Calculations on TaWMo2 (space group P4/mmm) with r2SCAN yield a D(E) averaged from about 0.4 eV below to about 0.4 eV above EF of 0.448 states/eV per atom.
With PBEsol, we obtain for a neutral titanium-site vacancy (site 2 of 3) in ordered Zr0.25Ti0.75Sb0.5P0.5 (space group P3m1) (32-atom cell) a D(E) averaged from about 0.4 eV below to about 0.4 eV above EF of 0.558 states/eV per atom.
With r2SCAN, we obtain for La4Ir3Ga (space group Pmm2) a D(E) averaged from about 0.4 eV below to about 0.4 eV above EF of 0.585 states/eV per atom.
With r²SCAN+SOC, we obtain for a substitutional sulfur impurity at the fluorine site (site 1 of 2) in WHg2TlF6 (space group Immm) (1 in 18) a D(E) averaged from about 0.4 eV below to about 0.4 eV above EF of 0.563 states/eV per atom.
With optB86b-vdW, we obtain for a neutral niobium-site vacancy in Ti2NbRh3 (space group P4/mmm) (24-atom cell) a D(E) averaged from about 0.4 eV below to about 0.4 eV above EF of 0.945 states/eV per atom.
Calculations on a neutral Bi vacancy (9-fold site) in Ba7Bi3O2 (space group I4/mmm) (24-atom cell) with PBEsol yield a D(E) averaged from about 0.4 eV below to about 0.4 eV above EF of 0.626 states/eV per atom.
Calculations on Be substituting for Fe in FeSi2 (space group P4/mmm) (1 in 8) with BEEF-vdW yield a D(E) averaged from about 0.4 eV below to about 0.4 eV above EF of 0.423 states/eV per atom.
Calculations on Sr2Ir3AuGa4 (space group C222) with r2SCAN yield a D(E) averaged from about 0.4 eV below to about 0.4 eV above EF of 0.453 states/eV per atom.